crystal, symmetry, case, theory, remark, result
wurtzite-structure AlN containing 8.33 at.% calcium and 8.33 at.% zirconium relative to total cations, -, "(0001) film, 0% biaxial strain, Al40Ca4Zr4N48 SQS cell, homogeneous polarization switching via the h-BN-like structure", PBEsol, the same calculation in r2SCAN+rVV10 missed its lab check; real films switch at far lower fields, "intrinsic switching field from the maximum slope of the energy path, forward 28.1 MV/cm; intrinsic E_c from the steepest slope of the path (backward) 26.6 MV/cm"
a-HfO2-coated WSe2 monolayer, -, O atom (bonded to 3 Hf at 2.07 to 2.19 Å; 4.1 Å from the defect's centre; 3.0 Å into the amorphous HfO2 from the interface) at an O vacancy (charge +2; 1.5 Å into the amorphous HfO2 from the interface) in a stack, HSE06 on HSE06+D3(BJ) geometries, one small model of the interface; includes a wider rearrangement of the stack, ground-state O partial charge from intrinsic atomic orbitals -0.81 e
amorphous InGaZnO4, -, "In atom (with a share of the trapped electrons; neighbours O at 2.15, 2.19, 2.22 and 2.33 Å; nearest metal Ga at 2.68 Å; 4.92 Å from the defect) at an O vacancy holding one H (charge -1; as H on metal; the missing O was bonded to 1 In, 2 Ga and 1 Zn; nearest metals Zn at 1.9 Å, Ga at 1.9 Å, In at 2.5 Å, Ga at 2.9 Å and Ga at 3.1 Å)", HSE06 on r2SCAN geometries, "such values missed their lab check, which had only other elements; a learned potential made the glass; it may ionize in a larger cell; metals trap two of the electrons, and in HSE06 such forms are almost never as stable as charge +1; includes a lasting rearrangement of the glass", ¹¹⁵In C_Q 179 MHz; asymmetry parameter η of the electric field gradient tensor 0.71
Al3Ta, #139, "D0_22, constant P = 8 GPa, tension ∥ [100], other stress components relaxed, stress and strain relative to the hydrostatically compressed cell", RPBE, not checked against measurements; in r2SCAN an instability sets in before the peak, tensile σ_ideal (first true-stress peak) 22.6 GPa; ε_eng at peak tensile stress 13.3 %
"amorphous SiO2 with fluorine, reconstructed", -, "one impact of a neutral 5 eV O atom, normal incidence, aim point 0.1 Å from the highest-lying Si, line–atom distances 0.89 Å (F, 0.8 Å above top) and 0.10 Å (Si, 0.4 Å below top), 0 K slab, depth = distance below the highest host atom, negative when above", r2SCAN molecular dynamics, "the total energy wasn't well conserved; one trajectory, not a mean; a learned potential made the glass", net potential-energy increase ΔE_p after 66.5 fs 3.33 eV; net potential-energy increase ΔE_p after 92.8 fs 1.64 eV; net potential-energy increase ΔE_p after 118.5 fs 2.29 eV; net potential-energy increase ΔE_p after 156.3 fs 2.17 eV; net potential-energy increase ΔE_p after 198.7 fs 1.98 eV
the reaction Hf(CH3O)(MeCp)2(CH3)(NH)* + H* → Hf(CH3O)(MeCp)2(NH)* + CH4* on Hf/N-terminated HfN(100), -, -, RPBE//rev-vdW-DF2, a much lower path may exist, barrier height from the separately adsorbed reactants 2.51 eV
cubic La2O3, #206, point defect F_O, HSE06, -, "shortest F–La separation, defect charge 0 2.52 Å; F displacement from the ideal lattice site, charge state 0 0.09 Å"
TaC, Fm-3m, "Sc on Ta's site, rich limits set by the pure elements or spontaneous vacancies, ignoring other compounds", optB86b-vdW on r2SCAN geometries, not checked against measurements, "Sc impurity formation energy in the Ta-rich limit, referenced to bulk Sc -1.93 eV; Sc impurity formation energy in the C-rich limit, referenced to bulk Sc -2.52 eV"
"AlN(0001), with three F for every four top Al atoms", -, "surface F atom (bonded to Al; level with the adsorbate-free surface's top heavy atom; F-Al 1.66 Å; one of 2 alike) beside reacted SiMe3Cl (split into C3H9Si (on F) and Cl (on Al)), coverage 1.00 per nm²", r2SCAN ΔSCF on r2SCAN+rVV10 geometries, "its lab check passed, but had no case like this; the slab has an unscreened polarization field; the slab's own field lowers the top's lines by roughly 0.55 eV against the substrate's; other products may be lower", "E_B(F 1s) (adsorbate-free surface E_vac = 0, calibrated to one experimental line) 690.32 eV"
AlTi2C, #194, "vacancy-mediated Nb diffusion, on the Al sublattice, in a pair with one Al vacancy", PBEsol on r2SCAN geometries, the same calculation in r2SCAN missed its lab check; an upper bound; diffusion in real samples may be far faster, "diffusion activation energy at the equilibrium vacancy concentration, bulk Al reference 3.58 eV"
"one In atom on free-standing pristine graphene, at 2% biaxial tension", -, -, rev-vdW-DF2 on r2SCAN+rVV10 geometries, the same calculation in r2SCAN+rVV10 missed its lab check; may not be converged, "−ΔE_ads at the most stable site, relative to the free atom 1.12 eV; transition-state energy relative to the isolated atom, for passage through the sheet 10.24 eV"
free-standing 1T-ZrS2 ML with CH in place of one S atom, -, -, HSE06, the defect holds the carrier little better than the perfect sheet does; such values missed their lab check, ε(2+/1+) − E_v -0.37 eV; E_c − ε(2+/1+) 2.42 eV; (+2/+1) transition level referenced to vacuum -7.47 eV
"a single Ge adatom on Si(111), with one F on each top Si atom", -, -, HSE06+D3(BJ)//r2SCAN+rVV10, "not checked against measurements; the adatom is metastable, as it's lower once it enters or rearranges the surface; an idealized termination", atomic adsorption energy with respect to the isolated atom (negative means binding) -0.909 eV
amorphous In-Ga-Zn oxide (In:Ga:Zn = 3:1:1), -, "In atom (bonded to 5 O; 3.32 Å from the defect) at an O vacancy with one H 2.7 Å away (charge -1; as H on metal; the missing O was bonded to 2 In and 1 Ga; the metals nearest to the vacant site are In at 1.5 Å, Ga at 1.7 Å, In at 2.9 Å, Zn at 3.2 Å and In at 3.3 Å)", HSE06 on r2SCAN geometries, "such values missed their lab check, which had only other elements; a learned potential made the glass; metals trap two of the electrons, and in HSE06 such forms are almost never as stable as charge +1; includes a lasting rearrangement of the glass", ¹¹⁵In C_Q 165 MHz
Ru atom inserted into amorphous CaMgSi2O6, -, "charge state +2, E_F at midgap, averaged over the lowest-energy site of each cell", DD-PBE0 on r2SCAN geometries, not checked against measurements; a learned potential made the glass, solution energy relative to an isolated Ru atom -3.46 eV
"clean Si(001)-2×1, strained by +3.0% in its plane", -, "neutral Pb atom on Si's site, 2.51 nm² cell", r2SCAN+rVV10, this method missed its lab check, "E_seg, 9th → 6th layer (negative if favorable) -0.03 eV"
C_Si near the SiO2/4H-SiC polar-face interfaces (model 3), -, "4.1 Å into amorphous SiO2 from interface 1 (Si face, (0001), of 4H-SiC), site bonded to 4 O", HISS, one site in one model; one charge is only metastable; includes a wider rearrangement of the stack; the same calculation in HSE06 missed its lab check, thermodynamic transition level ε(+1/0) relative to the 4H-SiC valence band maximum -0.93 eV
Ir(EtCp)(chd) adsorbed on Ir(211) precovered with 5.5 H per nm², -, "1.82 nm² cell, chd: 1,3-cyclohexadiene", rev-vdW-DF2, "an adsorbate's ring lies on the surface, and has nearly left its metal", "Bader charge on the adsorbate (net) -0.06 e; work function change upon adsorption, ΔΦ -1.18 eV; maximum harmonic vibrational wavenumber of the adsorbate 3079 cm⁻¹"
gas-phase dissociative electron attachment e⁻ + RhCp(vtms)(CO) → RhCp(vtms)⁻ (rearranged) + CO, -, vtms: vinyltrimethylsilane, r2SCAN-D4//ωB97X-D3(BJ), not checked against measurements, reaction threshold energy from thermochemistry at 0 K 0.99 eV
Zn2SnO4 (P4122) with Ce on 25% of the Sn sites (3.1×10²¹ cm⁻³), -, "periodic array of neutral dopants, at the undoped r2SCAN lattice, no spin-orbit coupling", TASK on r2SCAN geometries, not checked against measurements, "ΔE_V on doping (host-core aligned) 0.000 eV; retained spectral weight at the valence band maximum (VBM) 93 %; VBM weight on Ce 1.0 %; shift of the conduction band minimum on doping, referenced to the host atomic cores 0.304 eV; fraction of spectral weight preserved at the conduction band edge 52 %; Ce-projected weight of the conduction-band edge 36 %"
BP, #216, "P-site Ge at the 30° B-core Shockley partial, Burgers vector 1/6⟨112⟩, line along ⟨110⟩, glide plane (111), core structure: glide set, with its core atoms paired along the line, one defect per 12.8 Å of line", r2SCAN, "this method missed its lab check in Si; includes the potential of a charged line, which depends on the cell", "defect–dislocation interaction energy, attraction counted as positive, Fermi energy 0.15 eV above the valence band edge 0.35 eV; defect–dislocation interaction energy, attraction counted as positive, Fermi energy 1.15 eV above the valence band edge 0.15 eV"
a-In-Ga-O (cation ratio In:Ga = 2:1), -, "O atom (bonded to 3 In and 2 Ga; 3.26 Å from the defect) at an O vacancy holding one H (charge -1; as H on metal; the missing O was bonded to 2 In and 2 Ga; nearest metals In at 1.9 Å, Ga at 1.9 Å, Ga at 2.1 Å, In at 2.6 Å and Ga at 3.5 Å)", LAK on r2SCAN geometries, "such values missed their lab check; a learned potential made the glass; metals trap two of the electrons, and in HSE06 such forms are almost never as stable as charge +1", ¹⁷O quadrupolar coupling constant C_Q 1.95 MHz
"Si0.5Ge0.5(100)-(2×1), with one H on each dimer atom", -, "etch step H2O2(g) → H2O (near the surface, with no covalent bond to it) + O (on the site's neighbour Si and a further Si), with the surface's Si-Si parted (the first reaction of H2O2 near the Ge-Si back bond of (*Ge)(*Si)(*SiH)GeH), near the site: one Si that starts bonded to Si at 2.34, Si at 2.36, Si at 2.39 and Ge at 2.40 Å, 1.22 nm² cell", r2SCAN+rVV10, one random arrangement of the alloy, TS bond distance of the O–O bond cleaved in the reaction 1.73 Å; lower-bound value of the transition structure's imaginary frequency 399 cm⁻¹
gas-phase dissociation NbCl4(NEtMe) → NbCl4 + NEtMe, -, -, B2GP-PLYP-D3(BJ)//ωB97X-D3(BJ), not checked against measurements, bond dissociation energy (BDE) at 0 K 2.77 eV